WC run on AlGa₃N₂P₂ (P3m1, No. 156) (remark: doubtful: it includes the strain energy of another functional's geometry) finished: enthalpy of mixing ΔH_mix from the P3m1 end members Al₂NP and Ga₂NP = 19.82 meV/atom
DFT-PBE run on AlGaNP (P3m1) (remark: doubtful: it includes the strain energy of another functional's geometry) finished: enthalpy of mixing ΔH_mix from the P3m1 end members Al₂NP and Ga₂NP = 51.24 meV/atom